Calculated properties

* K2TiAs2 (space group Ibam): r2SCAN ΔEf -0.83 eV/atom
* TlZr3Te2 (space group P4/mmm): r2SCAN ΔEf -0.65 eV/atom
* SnP2O6F2 (space group P-3): r2SCAN ΔEf -2.40 eV/atom
* CsGdO2 (space group P6_3/mmc): HSE06 ΔEf -2.61 eV/atom
* LiSrYMg3N4 (space group P2_1/m): r2SCAN ΔEf -1.02 eV/atom
* La16CuIr7O48 (space group P-1): r2SCAN ΔEf -2.42 eV/atom
* Li3Pd2H3 (space group Pmmm): r2SCAN ΔEf -0.38 eV/atom
* perovskite YGaO3 (space group Pnma): r2SCAN+rVV10 ΔEf -3.07 eV/atom
* Mg3Ni3Al2 (space group P4/mmm): r2SCAN ΔEf -0.36 eV/atom
* Cr4C3N (space group Pmm2): r2SCAN ΔEf -0.11 eV/atom
* Ta3Ga2N2 (space group P-6m2): r2SCAN ΔEf -0.77 eV/atom
* Ti10Ga4Sn3 (space group Pmma): r2SCAN ΔEf -0.47 eV/atom